DFT-PBEsol gives NiWO4 (P2/c, no. 13) (+3% uniaxial strain along [100]) (remark: not the ground state) a lowest Γ-point phonon frequency excluding acoustic modes (imaginary reported as negative) of 96.34 cm-1.